| formula | symmetry | method | remark | result |
|---|---|---|---|---|
| Mg-Co-Pd-Sn compound Mg3CoPd2Sn3 | P-62m | DFT-r2SCAN | metallic, and in good metals electrons carry most of the heat | bulk over shear modulus 2.29; longitudinal sound speed 4.51 km/s; transverse sound speed 2.37 km/s; mean sound speed 2.65 km/s; Debye temperature 301 K; minimum lattice thermal conductivity 0.75 W/(m K) |
| calcium gold antimonide Ca2Au3Sb | Fmmm | DFT-r2SCAN | - | interband ε2 (0.5 eV) 26; interband ε2 (0.75 eV) 18; interband ε2 (1 eV) 26; interband ε2 (1.25 eV) 30; interband ε2 (1.5 eV) 24; interband ε2 (2 eV) 16 |
| Y-Rh-Ga compound Y3RhGa3 | C2/m | DFT-r2SCAN | - | nearest neighbours (Rh–Ga) 2.47 Å; nearest neighbours (Ga–Ga) 2.58 Å; nearest neighbours (Y–Ga) 2.98 Å |
| Ti-Rh-Au-Zn compound TiRhAuZn | P4mm | DFT-r2SCAN | - | nearest neighbours (Ti–Rh) 2.61 Å; nearest neighbours (Rh–Zn) 2.65 Å; nearest neighbours (Au–Zn) 2.75 Å |
| yttrium nickel selenide Y3NiSe2 | Immm | DFT-r2SCAN | - | electrons per atom (filled shells, Y 4d) 2.1; band centre from the Fermi level (filled shells, Y 4d) -2.69 eV; electrons per atom (filled shells, Ni 3d) 8.9; band centre from the Fermi level (filled shells, Ni 3d) -1.96 eV; electrons per atom (filled shells, Se 4p) 4.7; band centre from the Fermi level (filled shells, Se 4p) -4.38 eV |
| cerium nickel bismuth hydride CeNiBiH2 | P6_3/mmc | DFT-r2SCAN | - | electrons per atom (filled shells, Bi 6s) 1.6; band centre from the Fermi level (filled shells, Bi 6s) -11.73 eV; electrons per atom (filled shells, Bi 6p) 3.5; band centre from the Fermi level (filled shells, Bi 6p) -3.22 eV; electrons per atom (filled shells, H 1s) 1.2; band centre from the Fermi level (filled shells, H 1s) -5.63 eV |
| NbTcP | Pnma | DFT-r2SCAN | - | unscreened plasma energy of free electrons 3.22 eV; least unscreened plasma energy over polarisations 2.81 eV; lowest plasmon 22.63 eV; sunlight absorbed by an opaque piece 41 %; daylight through a 10 nm film 16 %; width of hyperbolic range 0.00 eV |
| potassium lanthanum actinium sulfide K2LaAcS4 | P2/m | r2SCAN+rVV10 | - | field gradient Vzz (La) 5.43 ×10²¹ V/m²; field gradient's asymmetry (La) 0.16; quadrupole coupling size (La) 27.0 MHz; highest NQR line (La) 5.78 MHz; field gradient Vzz (Ac) 14.9 ×10²¹ V/m²; field gradient's asymmetry (Ac) 0.25 |
| Bi2MnCrO6 | P1 | r2SCAN+U | - | sizes of spin moments (with spin-orbit coupling, Mn) 3.36 μB; sizes of spin moments (with spin-orbit coupling, Cr) 2.42 μB; net spin moment (with spin-orbit coupling) 6.99 μB per formula unit |
| BaZnOS | P3m1 | DFT-r2SCAN | - | gap slope with pressure 35.9 meV/GPa; calculated gap slope with log volume -2.25 eV; calculated least direct gap slope with log volume -3.87 eV; hydrostatic bulk modulus 62.8 GPa |
| Sr-Mg-Al-Sn compound SrMgAl2Sn | Imm2 | DFT-r2SCAN | - | permittivity at 633 nm (ε1) 11; permittivity at 633 nm (ε2) 25 |
| Re2O5(SO4)2 | Pba2 | r2SCAN+rVV10 | - | hole mass (along b) 4.6 m_e; hole mass (along c) 6.1 m_e |
| nickel manganese telluride Ni2MnTe3 | C2/m | DFT-r2SCAN | - | nearest neighbours (Ni–Te) 2.47 Å; nearest neighbours (Ni–Mn) 2.70 Å |
| yttrium ruthenium phosphide YRu6P4 | P-6m2 | DFT-r2SCAN | - | volume 14 Å³/atom |
| TiVPd | P4/nmm | DFT-r2SCAN | - | resistivity times mean free path along worst axis 25.8 ×10⁻¹⁶ Ω m² |
| La6CoIn2N | P-1 | DFT-r2SCAN | - | nearest neighbours (La–N) 2.50 Å; nearest neighbours (La–Co) 2.57 Å; nearest neighbours (La–In) 3.47 Å |
| Ta-Fe-Co compound Ta6Fe5Co | Immm | DFT-r2SCAN | - | electrons per atom (filled shells, Ta 5d) 4.0; band centre from the Fermi level (filled shells, Ta 5d) -2.83 eV; electrons per atom (filled shells, Fe 3d) 6.8; band centre from the Fermi level (filled shells, Fe 3d) -2.21 eV; electrons per atom (filled shells, Co 3d) 7.7; band centre from the Fermi level (filled shells, Co 3d) -2.88 eV |
| potassium thallium indium chloride K2TlInCl4 | P2/m | r2SCAN+rVV10 | - | mean Bader charge (K) 0.85 e; mean Bader charge (Tl) 0.72 e; mean Bader charge (In) 0.78 e; mean Bader charge (Cl) -0.80 e |
| CsZnBe2F8 | R-3 | DFT-r2SCAN | - | magnetisation 0.068 T |
| Zr-Cr-Al compound Zr2CrAl3 | P6_3/mmc | DFT-r2SCAN | - | states at the Fermi level 0.52 per eV per atom |
| calcium gold germanide CaAuGe | Pnma | DFT-r2SCAN | - | states at the Fermi level per eV per atom of its element (Ca 3d) 0.20; states at the Fermi level per eV per atom of its element (Au 5d) 0.071; states at the Fermi level per eV per atom of its element (Ge 4s) 0.024; states at the Fermi level per eV per atom of its element (Ge 4p) 0.34 |
| LaPt4Ge12 | Im-3 | DFT-r2SCAN | - | mean Bader charge (La) 1.64 e; mean Bader charge (Pt) -1.00 e; mean Bader charge (Ge) 0.20 e |
| rubidium lanthanum chloride RbLa2Cl6 | C2/c | r2SCAN+rVV10 | - | states at the Fermi level 0.11 per eV per atom |
| LaPdSb2 | P4/nmm | r2SCAN+rVV10 | - | mean Bader charge (La) 1.53 e; mean Bader charge (Pd) -0.59 e; mean Bader charge (Sb) -0.47 e |
| Tm-Ni-In compound Tm5Ni2In4 | Pbam | DFT-r2SCAN | - | electrons per atom (filled shells, Tm 5d) 2.2; band centre from the Fermi level (filled shells, Tm 5d) -2.20 eV; electrons per atom (filled shells, Ni 3d) 8.9; band centre from the Fermi level (filled shells, Ni 3d) -2.00 eV; electrons per atom (filled shells, In 5s) 1.1; band centre from the Fermi level (filled shells, In 5s) -6.01 eV |
| Ba-Ga compound Ba3Ga5 | P6_3/mmc | DFT-r2SCAN | - | mean interband ε2 from 800 to 2500 nm 25 |
| Fe-Cu-Zn compound FeCu2Zn | P4mm | DFT-r2SCAN | - | reflectance (450 nm) 49 %; reflectance (550 nm) 53 %; reflectance (633 nm) 62 %; reflectance (650 nm) 64 % |
| Mg-Zn-In compound Mg4ZnIn4 | I4/mmm | DFT-r2SCAN | - | bulk modulus 48 GPa |
| Ca3Rh9Sn3Si2 | P-62m | DFT-r2SCAN | - | field gradient Vzz (Si) -2.05 ×10²¹ V/m²; field gradient's asymmetry (Si) 0.00 |
| La-Rh-Al compound LaRhAl2 | Cmcm | DFT-r2SCAN | - | mean Bader basin volume (La) 23.1 Å³; mean Bader basin volume (Rh) 31.9 Å³; mean Bader basin volume (Al) 13.8 Å³ |
| americium ruthenium oxide Am2Ru2O7 | Fd-3m | DFT-r2SCAN | - | states at Fermi level with spin-orbit coupling 0.32 per eV per atom |
| cesium potassium gold sulfide Cs3KAu6S5 | P31m | r2SCAN+rVV10 | - | quadrupole coupling size (K) 2.08 MHz; highest NQR line (K) 1.04 MHz |